Calculated properties

LiSrH₂F (space group P4/mmm)
functional: r²SCAN
net spin moment: 0.00 Bohr magnetons per atom

K2MgV4O12 (space group P213)
functional: r²SCAN
net spin moment: 0.00 Bohr magnetons per atom

brannerite-type ZnV2O6 (space group C2/m)
functional: GGA-PBEsol
net spin moment: 0.00 Bohr magnetons per atom

ScInF6 (space group R-3)
functional: r²SCAN
net spin moment: 0.00 Bohr magnetons per atom

Br₂ClF (space group P2₁/m)
functional: r2SCAN+rVV10
net spin moment: 0.00 Bohr magnetons per atom

BaAgBi (space group P6₃/mmc)
functional: r2SCAN+rVV10
net spin moment: 0.00 Bohr magnetons per atom

W₃Pt (space group Pm3̄n)
functional: r²SCAN
net spin moment: 0.00 Bohr magnetons per atom

CsPbBiS₃ (space group P2₁/m)
functional: r2SCAN+rVV10
net spin moment: 0.00 Bohr magnetons per atom

Cs₃SbSe₄ (space group Cmc2₁)
functional: r2SCAN+rVV10
net spin moment: 0.00 Bohr magnetons per atom

ZnAl (space group R-3m)
functional: r²SCAN
net spin moment: 0.00 Bohr magnetons per atom

CsRb₂BiO₄ (space group Pmn2₁)
functional: r²SCAN
net spin moment: 0.00 Bohr magnetons per atom

Cs2ZnTiSe4 (space group C222)
functional: r2SCAN+rVV10
net spin moment: 0.00 Bohr magnetons per atom

BaFe₂Se₄ (space group I4/m)
functional: r²SCAN
net spin moment: 0.00 Bohr magnetons per atom

Cs2HgP4O12 (space group I-4)
functional: r2SCAN+rVV10
net spin moment: 0.00 Bohr magnetons per atom

Bi₂HgO₄ (space group C2/m)
functional: r2SCAN+rVV10
net spin moment: 0.00 Bohr magnetons per atom

BaPdSb₃ (space group Pm3̄m)
functional: GGA-PBEsol
net spin moment: 0.00 Bohr magnetons per atom

Rb₃SbCl₆ (space group Fm3̄m)
functional: r2SCAN+rVV10
net spin moment: 0.00 Bohr magnetons per atom

BaAuGe (space group P6₃/mmc)
functional: r²SCAN
remark: the magnetic order is undecided
net spin moment: 0.05 Bohr magnetons per atom

Pb₆Sn (space group R3̄m)
functional: r2SCAN+rVV10
net spin moment: 0.00 Bohr magnetons per atom

RaWO₄ (space group I4₁/a)
functional: r²SCAN
net spin moment: 0.00 Bohr magnetons per atom

CaZn(SCN)₄ (space group P1)
functional: r²SCAN
net spin moment: 0.00 Bohr magnetons per atom

Li₃NbO₄ (space group Pmmn)
functional: HSE
net spin moment: 0.00 Bohr magnetons per atom

Sb(OH)2Br (space group Fmm2)
functional: optB86b-vdW
net spin moment: 0.00 Bohr magnetons per atom

AgI₃ (space group P6̄m2)
functional: r²SCAN
net spin moment: 0.00 Bohr magnetons per atom

AgPb2InS4 (space group P2/m)
functional: r2SCAN+rVV10
net spin moment: 0.00 Bohr magnetons per atom

Y₂AlSi₃ (space group Imm2)
functional: GGA-PBEsol
net spin moment: 0.00 Bohr magnetons per atom

LaCuSnH (space group P-3m1)
functional: r²SCAN
net spin moment: 0.00 Bohr magnetons per atom

Zn₃Se₂Br₂ (space group Pmc2₁)
functional: HSE06+D3
net spin moment: 0.00 Bohr magnetons per atom

NaTc₃O₉ (space group P3̄m1)
functional: GGA-PBEsol
net spin moment: 0.00 Bohr magnetons per atom

LiBiSe2 (space group R-3m)
functional: r2SCAN+rVV10
net spin moment: 0.00 Bohr magnetons per atom

CsInSiS₄ (space group I222)
functional: r²SCAN
net spin moment: 0.00 Bohr magnetons per atom

RhH (space group F-43m)
functional: r²SCAN
net spin moment: 0.33 Bohr magnetons per atom